Q: What does PBEsol give for trigonal Cu₄Zn₃Al₂(10-10) [No. 164] (slab thickness = 3.6 Å)?
A: The work function Φ is 4.1 eV.

Task: estimate the PBEsol result for Mo-site Fe (FeMo) in cubic MoNi₅ [No. 216] (1 out of 4).
Answer: lattice parameter a 6.448 angstrom, average bond length at the dopant site (16 nearest neighbors) 2.714 angstrom and relative variation of the volume per atom -0.249 %

Q: What does r2SCAN give for rhombohedral GdCuO₂ [No. 166]?
A: The harmonic mean of the directional hole effective masses is 1.354 m0, the VRH shear modulus G is 32.42 GPa, the Hill-averaged Young's modulus is 89.41 GPa, the elastic stiffness c11 is 182.0 GPa, the elastic stiffness c12 is 69.35 GPa and the elastic stiffness c13 is 92.16 GPa.

Q: What does PBEsol give for monoclinic Pb₄SSeTe₂ [No. 8]?
A: The incompressibility is 49 GPa.

Q: What does TM give for monoclinic Sn₂MnTe₄(110) [No. 12] (slab thickness = 11.7 Å) (remark: doubtful: it includes the strain energy of another functional's geometry)?
A: The specific surface energy is 0.4 J m-2.

Task: estimate the r2SCAN result for a neutral C interstitial defect (Cᵢ) in rhombohedral Y₈Si₃Te₄Se [No. 166] (relative to the pure elements, supercell of 32 atoms).
Answer: ΔE_f 1.9 eV

Task: estimate the HISS result for La2H5 [I41/amd].
Answer: density of electronic states g(E) within roughly 0.4 eV on either side of the Fermi level 0.121 states/eV per atom

Task: estimate the HSE06 result for tetragonal SrSc₄Ni₅ [No. 123].
Answer: calculated band gap E_g 0.0 eV

Q: What does PBEsol give for a neutral vacant Si site (VSi) (5-fold site) in tetragonal UCu₂Si₂ [No. 129] (simulation box of 30 atoms)?
A: The mean outward NN displacement Δr around the defect is -0.475 angstrom and the largest atomic shift in the host crystal is 1.709 angstrom.

Task: estimate the LDA result for monoclinic Co₃In₂O₈ [No. 12] (remark: doubtful: it includes the strain energy of another functional's geometry).
Answer: ΔE_f -1.6 eV/atom

Q: What does rev-vdW-DF2 give for a neutral vacant Sb site (VSb) in tetragonal SrScSb [No. 139] (simulation box of 30 atoms)?
A: The density of electronic states g(E) within roughly 0.4 eV on either side of the Fermi level is 1.187 states/eV per atom.

Q: What does HSE06 give for a neutral Li interstitial defect (Liᵢ) in monoclinic Tl₂PbZrS₄ [No. 15] (relative to the pure elements, supercell of 32 atoms) (remark: doubtful: it includes the strain energy of another functional's geometry)?
A: The ΔE_f is 0.2 eV.

Task: estimate the TASK result for a (110) film of MgZrNi2 (about 9 Å thick).
Answer: density of electronic states g(E) within roughly 0.2 eV on either side of the Fermi level 0.595 states/eV per atom

Q: What does r2SCAN give for tetragonal RbBrF [No. 139]?
A: The VRH shear modulus G is 8.80 GPa, the Hill-averaged Young's modulus is 23.36 GPa, the elastic stiffness c11 is 33.80 GPa, the elastic stiffness c12 is 14.52 GPa, the elastic stiffness c13 is 11.79 GPa and the elastic stiffness c33 is 66.65 GPa.

Task: estimate the HSE06 result for a neutral vacant O site (VO) (next to 1 Hf, 1 Ti and 1 Zr) in monoclinic HfZr₂TiO₈ [No. 12] (relative to the pure elements, supercell of 36 atoms).
Answer: ΔE_f 6.5 eV

Q: What does PBEsol give for rhombohedral MgCdZn₂Te₄ [No. 160]?
A: The elastic stiffness c13 is 28.20 GPa, the elastic stiffness c33 is 78.13 GPa, the elastic stiffness c44 is 14.32 GPa, the ν_H is 0.327, the polycrystalline P-wave velocity is 3.543 km/s and the polycrystalline transverse sound velocity is 1.797 km/s.

Task: estimate the PBEsol0 result for hexagonal NaGeSb [No. 186] (remark: doubtful).
Answer: calculated max. energy gap near E_F 0.976 eV and calculated energy of the lowest unoccupied state relative to the highest occupied state 0.976 eV

Task: estimate the HSE06 result for Ba substituting for La in LaIrAl6 [P4/mmm] (1 in 4).
Answer: energy of substitution 1.3 eV

Q: What does HSE06 give for Au substituting for Cu (next to 8 Cu and 4 Rh) in Rh2Cu5 [P-1] (1 in 20)?
A: The density of electronic states g(E) within roughly 0.4 eV on either side of the Fermi level is 0.512 states/eV per atom.

Task: estimate the r²SCAN+SOC result for orthorhombic Sr₂Pd₃AsP₂ [No. 71].
Answer: density of electronic states g(E) within roughly 0.4 eV on either side of the Fermi level 0.362 states/eV per atom

Task: estimate the r2SCAN result for the (100) surface of HfNiGe2 [Pmn21] (5.8 Å film).
Answer: average nearest-neighbor distance 2.459 angstrom, film thickness measured between the outermost atomic centers 4.473 angstrom and closest atom–atom distance 2.267 angstrom

Q: What does HISS give for rhombohedral MgPd₄Sn₂(0001) [No. 166] (slab thickness = 7.2 Å) (remark: doubtful: it includes the strain energy of another functional's geometry)?
A: The specific surface energy is 0.6 J m-2.

Q: What does r²SCAN+SOC give for monoclinic NbW₅Mo₂ [No. 12]?
A: The density of electronic states g(E) within roughly 0.4 eV on either side of the Fermi level is 0.421 states/eV per atom.

Task: estimate the PET-OMat-S (machine-learned potential) result for monoclinic Cd₃Hg₂S₂Te₃ [No. 8].
Answer: volume per atom 32 Å³ per atom